Q: What does r²SCAN+rVV10 give for an isolated slab with 6 metal-atom layers built from bulk P42/nmc ZrO2 in the (110) orientation (indexed with a = 3.6 Å, b = 3.6 Å, c = 5.2 Å, coverage of 2 HF per 26 Å² on each surface) (remark: not checked against measurements)?
A: The mean cation–anion bond length in cation layer 1 (numbered from the surface, average of the two faces) is 2.179 Å, the mean cation–anion bond length in cation layer 2 (numbered from the surface, average of the two faces) is 2.138 Å and the mean cation–anion bond length in cation layer 3 (numbered from the surface, average of the two faces) is 2.159 Å.

Task: estimate the rev-vdW-DF2 result for CH2CNHCH(ads) on Co(0001) (remark: this method missed its lab check).
Answer: formation energy referenced to gas-phase CH4, NH3 and H2 3.61 eV

Q: What does B2GP-PLYP-D3(BJ)//ωB97X-D3(BJ) give for the gas-phase dissociative ionization e⁻ + tmeda → CH2NMe2⁺ + CH2NMe2 + 2 e⁻ (parent molecule: tetramethylethylenediamine) (remark: this method's mean absolute error is over its lab check's limit)?
A: The thermochemical threshold Eth(0 K) is 8.36 eV.

Task: estimate the HSE06 ΔSCF on r²SCAN+rVV10 geometries result for a Mo atom (in ClMoO2; bonded to 2 O and Cl, and to 2 O of the surface) of the adsorbed product of the step MoO2Cl2 → MoO2Cl* + Cl* on bare, unpassivated (-111) surface of the monoclinic polymorph of HfO2 (adsorbate coverage of 0.76 per nm²) (remark: its lab check passed, but had no case like this; its calibration, in a metal, may not carry over; the product may have lower forms; less sure, as electrons probably drifted into a level that the hole pulls down; functionals disagree widely; less sure for a transition metal in a compound).
Answer: BE(Mo 3d5/2) relative to E_vac of the surface prior to adsorption (single-line experimental calibration) 239.03 eV

Task: estimate the r2SCAN result for an O atom (bonded to 2 In and 1 Zn; 3.86 Å from the defect) at interstitial H (charge -1; as a hydroxyl; nearest metals In at 2.5 Å, In at 2.8 Å, In at 2.8 Å, In at 3.1 Å and In at 3.4 Å) in indium zinc oxide (amorphous, 2 In per 1 Zn) (remark: not checked against measurements; a learned potential made the glass; metals trap two of the electrons, and in HSE06 such forms are almost never as stable as charge +1; includes a lasting rearrangement of the glass; without the cell's charged background, about 0.2 eV higher per unit of positive charge; with the core hole its sign may differ).
Answer: O 1s binding energy shift in the initial-state approximation, relative to the O mean in the pristine film -0.28 eV and initial-state contribution to the O 1s binding energy shift, referenced to the same atom with no defect present -0.18 eV

Q: What does rev-vdW-DF2//r²SCAN+rVV10 give for HfCl4 adsorbed on a full inhibitor layer of (3-aminopropyl)triethoxysilane (bound by APTES + H* → SiC7H18NO2* + C2H6O; 1.4 per nm²), less one molecule per cell, on amorphous SiO2 with 4.1 OH/nm² (in-plane cell area 1.45 nm²) (remark: not checked against measurements; one patch of a glass that a learned potential made; the slab has a lower form)?
A: The ΔE_ads for the molecularly adsorbed state (negative = stable) is -1.48 eV.

Q: What does r2SCAN give for O_i diffusion in osmium (Os) (space group P6_3/mmc) (O at the maximum of the energy profile for [001] diffusion, neighboring 3 Os) (remark: rough, from a coarse k-mesh)?
A: The relaxation volume is 11.0 Å^3.

Q: What does PBEsol give for wurtzite BeO (space group P63mc)?
A: The separation between the oxygen atom and each of its 3 nearest beryllium atoms is 1.65 Å, the O–Be stretching force constant for the 3 nearest Be neighbors is 5.6 eV/Å², the 4th shortest O–Be interatomic distance is 1.65 Å and the k_stretch(O–Be) for the 4th nearest Be is 5.1 eV/Å².

Q: What does HSE06 give for an antimony-for-aluminum substitution (SbAl) in α-alumina (lowest-energy structure taken separately for each charge) (remark: not checked against measurements)?
A: The defect relaxation volume in charge state +2 at EF = E_VBM is 9.4 Å^3, the relaxation volume of the defect with charge +2, electron chemical potential at the CBM is 25.8 Å^3, the slope of defect formation energy vs. (001) biaxial tensile strain, charge state +2, Fermi level at VBM is -75 meV/% and the strain derivative of the defect formation energy under uniaxial tension along [100], charge state +2, Fermi level at the VBM is -26 meV/%.

Q: What does r2SCAN give for 3C-SiC (F-43m) at a substitutional As doping level of 7.6×10²⁰/cm³ (1.56% of C sites) (periodic dopants in the neutral charge state, lattice vectors of the r2SCAN-relaxed undoped host, spin-orbit effects omitted) (remark: not checked against measurements)?
A: The carrier group velocity at the Fermi surface divided by that of the pristine host band, corrected for the array's zone folding is 1.01, the retained spectral weight (unfolded band, Fermi surface) is 92 %, the As character of the band at the Fermi surface is 1.8 % and the contribution of the replaced host atom to the band at the Fermi surface before doping is 0.4 %.

Task: estimate the rev-vdW-DF2 result for AlB2-type NbB2 (space group P6/mmm) (remark: not checked against measurements).
Answer: E_form -0.7 eV atom⁻¹
Experimentally, it has a formation enthalpy of -59 kcal/mol (298 K).

Task: estimate the ωB97M-V//r²SCAN+rVV10 result for MgCp2 adsorbed on Si(100)-(2×1), with one NH2 and one H on each dimer, and every NH2 on the same side of the row (coverage 0.85 per nm², intact) (remark: not checked against measurements; partly dissociated, with a bond stretched by over 18%).
Answer: electronic adsorption energy ΔE_ads, exothermic negative -1.01 eV

Task: estimate the LAK result for D023-ZrGa3 (space group I4/mmm) (r2SCAN structure).
Answer: ballistic conductance per unit area across the (001) plane 0.291 ×10¹⁵ S/m², ballistic conductance per unit area across the (100) plane 0.447 ×10¹⁵ S/m², ballistic conductance per unit area across the (110) plane 0.451 ×10¹⁵ S/m², ballistic conductance per unit area across the (101) plane 0.444 ×10¹⁵ S/m² and ballistic conductance per unit area across the (111) plane 0.448 ×10¹⁵ S/m²

Q: What does r2SCAN give for Ru substituting for Ta in amorphous Ni50Ta50 (avg. over sites) (remark: a learned potential made the glass)?
A: The net Bader charge of Ru is -0.98 e, the Ru Bader volume is 17.8 Å^3, the local moment on the Ru atom is 0.0 μB and the nearest-neighbour distance from Ru is 2.50 Å.

Task: estimate the r²SCAN+rVV10//rev-vdW-DF2 result for the reaction H2* → 2 H* on Rh(111) precovered with 2.5 (Cp) per nm² (1.57 nm² cell) (remark: the same calculation in rev-vdW-DF2 missed its lab check on clean surfaces' barriers; the slab's lower magnetic state isn't used; the clean surface's cell may differ in width; the top lies below the separated reactants or products).
Answer: coverage-induced shift of the transition-state energy from its clean-surface value, both relative to the gas phase 0.22 eV

Task: estimate the HSE06 on r²SCAN geometries result for a Zn atom (neighbours O at 1.93, 1.93, 2.15 and 2.27 Å; H at 1.80 Å; nearest metal Zn at 2.96 Å; 1.8 Å from the defect) at interstitial H (charge 0; as H on metal; nearest metals Zn at 1.8 Å, Zn at 1.8 Å, Zn at 2.5 Å, Zn at 2.6 Å and Ga at 2.8 Å) in InGaZnO4 in a low-density amorphous state at 5.53 g/cm³ (remark: a learned potential made the glass; the structure isn't a minimum in HSE06; this form is never the stable one in HSE06).
Answer: s-like net spin within the atom's PAW radius -0.004 electrons, p-orbital spin population in the atom's PAW sphere 0.021 electrons and local d spin magnetization in the PAW sphere 0.040 electrons